With DFT-r2SCAN, we obtain for an In atom (bonded to 6 O; 2.59 Å from the defect) at interstitial H (charge +1; as a hydroxyl; nearest metals In at 2.4 Å, Zn at 2.5 Å, Zn at 2.6 Å, In at 2.6 Å and In at 2.6 Å) in amorphous In-Ga-Zn oxide (In:Ga:Zn = 3:1:1) (remark: such values missed their lab check, which had only other elements; a learned potential made the glass) a quadrupole coupling constant C_Q of ¹¹⁵In of 138 MHz and an asymmetry parameter η of the electric field gradient tensor of 0.81.